{"formula": "diffusion of the Ni self-interstitial along the coincidence interface of NiAl(110) with N-terminated wurtzite AlN(000-1)", "case": "8:11 supercell match, relative rotation 12.4°, with the strain (3.7% and -2.7%) applied to AlN", "xc": "r2SCAN", "remark": "this method missed its lab check; an idealized interface", "segregation energy relative to the same defect in bulk NiAl (negative = favourable) [eV]": -3.43}
{"formula": "β-Si3N4(0001) with 6.0 NH2 and 6.0 NH per nm²", "case": "etch step (*N)2(*NH)GeF + HCl(g) → (*N)2GeClF···*NH2 (HCl adding across the Ge-N back bond (to *NH); Ge in place of the reacting Si atom), 1.50 nm² cell", "xc": "r2SCAN+rVV10", "remark": "not checked against measurements; a proton is already shared or passed in the adsorbed state", "reactant adsorption energy (negative if bound) [eV]": -1.10}
{"formula": "organosilicate glass (SiCOH) with CH3/Si = 1 (Si22C22O33H66 model)", "case": "reaction Si-CH3 + H2S → Si-SH + CH4 of one molecule with one Si-CH3 bond, scission of a representative 1.85 Å bond, with 3 O and 1 C around the attacked silicon and 3 H and 1 Si around the leaving carbon, whose other bonds lie 110°, 111° and 112° from it", "xc": "r2SCAN+rVV10", "remark": "this method missed its lab check on reaction energies; the glass is a bond-switching model", "energy change on reaction (starting from the free gas and the empty glass, by-product lost to the gas phase, negative if energetically favoured) [eV]": -0.72}
{"formula": "o-HfO2", "sg": "Pca21", "case": "Ti_Hf-H_i, charge -2, spin 1/2, about C1 symmetry, nucleus: Hf with 7 O at 2.05 to 2.29 Å, 3.39 Å from the atom with the most spin", "xc": "HSE06", "remark": "hardly checked against measurements for such a metal; the electron may be partly the host's own; the isotropic part lacks core polarization", "isotropic hyperfine coupling constant of ¹⁷⁷Hf [MHz]": 5.75, "¹⁷⁷Hf dipolar HFC A_dip (A∥ = A_iso + 2A_dip) [MHz]": 0.22}
{"formula": "clean GaN(10-10)", "case": "surface Ga atom (bonded to 3 N, and to Co of the adsorbate; 0.1 Å above the adsorbate-free surface's top heavy atom) beside intact adsorbed CoCp(CO)2, adsorption density 1.01 nm⁻²", "xc": "r2SCAN ΔSCF on r2SCAN+rVV10 geometries", "remark": "its lab check passed, but had no case like this", "Ga 2p3/2 relative binding energy (substrate line set to zero) [eV]": 0.46, "Ga 2p3/2 CLS in the initial-state approximation, relative to the substrate peak [eV]": 0.64, "final-state contribution to the Ga 2p3/2 core-level shift relative to the substrate peak [eV]": -0.18}
{"formula": "cubic SrTiO3", "sg": "Pm-3m", "case": "Er_Sr, dopant-favourable growth limit, (Δμ_Er, Δμ_Sr) = (-2.54, -2.13) eV with respect to the elements", "xc": "r2SCAN with HSE06 band edges + a hydrogenic model with r2SCAN's band mass", "remark": "the guest's 4f shell is frozen; not checked against measurements", "E_form at the VBM (q = 0) [eV]": 0.38}
{"formula": "wurtzite AlN", "sg": "P63mc", "case": "B on Al's site next to Sc on Al's site, charge +1, spin 1/2, about Cs symmetry, nucleus: Sc with 4 N at 2.03 to 2.12 Å, part of the defect, 3.01 Å from the atom with the most spin", "xc": "HSE06", "remark": "transition-metal guests' couplings missed their lab check", "⁴⁵Sc principal hyperfine coupling constant (smallest in magnitude) [MHz]": 0.66, "eigenvalue of the hyperfine matrix A(⁴⁵Sc) with the middle absolute value [MHz]": -1.25, "largest-magnitude principal ⁴⁵Sc HFCC [MHz]": -1.51, "core contribution to the ⁴⁵Sc Fermi contact term [MHz]": 0.15}
{"formula": "non-crystalline Ga-Zn oxide of metal composition Ga:Zn = 2:1", "case": "Ga atom (with a share of the trapped electrons; neighbours O at 1.88, 1.98 and 2.03 Å; nearest metal Ga at 2.43 Å; 1.42 Å from the defect) at an O vacancy (charge 0; the missing O was bonded to 2 Ga and 1 Zn; nearest metals Ga at 1.4 Å, Ga at 1.7 Å, Zn at 2.3 Å, Ga at 3.1 Å and Ga at 3.1 Å)", "xc": "HSE06 ΔSCF on r2SCAN geometries", "remark": "not checked against measurements; a learned potential made the glass", "EB(Ga 2p) − ⟨EB(Ga 2p, defect-free film)⟩ [eV]": -0.01}